Computed values

When MgHg3Se4 (Pm) (on the lattice of MgHg3S4) is calculated with r2SCAN meta-GGA, the mean nearest-neighbor separation is 2.510 Å and the average distance from the Se site to its 4 nearest neighbors is 2.577 Å.